Simulation summary

crystal  case  theory  remark  quadrupole interaction constant C_Q of the ⁷¹Ga nucleus [MHz]  quadrupole asymmetry parameter η
amorphous InGaZnO4 of low density (4.75 g/cm³)  Ga atom (bonded to 4 O; 4.00 Å from the defect) at an O vacancy (charge +2; the missing O was bonded to 1 In, 1 Ga and 2 Zn; nearest metals Zn at 2.0 Å, Ga at 2.1 Å, Zn at 2.1 Å, In at 2.9 Å and Zn at 3.1 Å)  r²SCAN  such values missed their lab check; a learned potential made the glass  -14.4  0.43